Within hybrid DFT (HSE06), MgTa2C (R-3m) is found to have a volume per atom of 15.6 A^3/atom.

PtN2O2 (R-3m) (at 2 GPa) was studied in HSE06+D3, where its volume per atom equals 12.9 A^3/atom.